With r²SCAN with the RPA's correction, we obtain for a neutral copper-site vacancy (V_Cu) in monoclinic Cu2CdSiTeSe3 (space group Cm) an energy of a vacancy of Cu with the RPA's correction of 0.54 eV.

Calculations on a neutral copper-site vacancy (V_Cu) in chalcopyrite CuAlS2 with r²SCAN with the RPA's correction yield an energy of a vacancy of Cu with the RPA's correction of 1.04 eV.

Calculations on a neutral copper-site vacancy (v_Cu) in sulvanite Cu3VS4 (space group P-43m) with r²SCAN with the RPA's correction yield an energy of a vacancy of Cu with the RPA's correction of 1.55 eV.

With r²SCAN+rVV10 with the RPA's correction, we obtain for a neutral copper-site vacancy (V_Cu) in tetragonal copper zinc gallium telluride CuZn2GaTe4 (space group I-42m) an energy of a vacancy of Cu with the RPA's correction of 0.72 eV.